| compound | system | method | isotropic ¹⁷O hyperfine coupling a [MHz] | axial ¹⁷O hyperfine coupling b (A∥ = a + 2b) [MHz] | quadrupole coupling eQVzz/h of ¹⁷O [MHz] | net spin on the atom (in its Voronoi cell) [electrons] |
|---|---|---|---|---|---|---|
| monoclinic hafnium oxide | vacancy–W complex (V_O–W_Hf), charge +2, spin 1, on the O site with 3 Hf at a mean 2.08 Å, about C1 symmetry, nucleus: O with 1 W at 2.17 Å and 3 Hf at 2.17 to 2.23 Å, 2.17 Å from the atom with the most spin | DD-PBE0 on HSE06 geometries | -4.22 | -2.02 | -1.23 | 0.049 |